DFT results

thermal ALD of Ru on Ru(0001) from Ru(EtCp)2, then N2O, doses: 10 Pa for 2 s then 100 Pa for 10 s, with 5 s purges
functional: a mean-field microkinetic model on optB88-vdW//rev-vdW-DF2 (worse than guessing on published processes)
remark: this model missed its lab check; the model has no sink for the precursor's carbon, so any that stays limits growth; self-limited growth
net areal density of Ru atoms added per cycle at 400 °C: 1.4 atoms/nm²